Computed values

Within optB88-vdW//r²SCAN+rVV10, the reaction N-H* + Hf(NMe2)4 → N-Hf(NMe2)3* + HNMe2 (Hf(NMe2)4 = tetrakis(dimethylamido)hafnium) at a full inhibitor layer of methanesulfonic acid (bound by MeSO3H + NH2* → CH3SO3* + NH3; 3.4 per nm²) on amorphous Si3N4, surface groups: 4.3 NH2/nm² + 4.3 NH/nm² (1.16 nm² surface unit cell) (remark: not checked against measurements; its edge-sharing tetrahedra may be unusually reactive; one patch of a glass that a learned potential made; the slab has a lower form) is found to have a transition-state energy relative to the separated reactants of 1.24 eV, an energy barrier with respect to the adsorbed state of 2.26 eV, an inhibitor-induced shift in transition-state energy (inhibited minus uninhibited surface, each at its best site) of 2.18 eV, a ΔE, separated reactants → adsorbed products of 1.26 eV and an energy of the separated products relative to the separated reactants of -0.17 eV.
The reaction [C4H3S]* + Ru(tmm)(CO)3 → [C4H3S]Ru(tmm)(CO)2* + CO (Ru(tmm)(CO)3 = tricarbonyl(trimethylenemethane)ruthenium) at a full inhibitor layer of thiophene (bound by thiophene → C4H3S* + ½ H2; 3.9 per nm²) on pristine TiN(100) (1.78 nm² surface unit cell) was studied in r²SCAN+rVV10 (remark: not checked against measurements), where its transition-state energy relative to the separated reactants equals 1.07 eV, its energy barrier with respect to the adsorbed state equals 1.88 eV, its ΔE, separated reactants → adsorbed products equals 0.68 eV and its energy of the separated products relative to the separated reactants equals 0.72 eV.
The reaction P=O + H2O → P(OH)-OH of one molecule with one P=O bond in P2O5-SiO2 glass with an atomic ratio Si:P of 8:1 (model composition Si32P4O74) (for one 1.45 Å P=O bond chosen for a low-energy transition state, attacked P bonded to 4 O, double-bonded O to 1 P) was studied in r²SCAN+rVV10 (remark: barely checked against measurements; the glass is a bond-switching model; probably about 0.2 eV too low, to judge by coupled cluster on molecules), where its transition-state energy relative to the gas-phase molecule and pristine glass equals 0.69 eV and its transition-state energy above the molecule's lowest state beside the bond equals 1.27 eV.
The reaction Si2Cl6 → Si(SiCl3)Cl2* + Cl* at a full inhibitor layer of (dimethylamino)trimethylsilane (bound by SiMe3(NMe2) → SiC5H14N* + ½ H2; 2.0 per nm²), less one molecule per cell, on bare W(110) (1.48 nm² cell) was studied in optB88-vdW//r²SCAN+rVV10 (remark: not checked against measurements; an unconfirmed saddle; other bonds change too), where its transition-state energy relative to the separated reactants equals -3.81 eV and its inhibitor-induced shift in transition-state energy (inhibited minus uninhibited surface, each at its best site) equals -3.23 eV.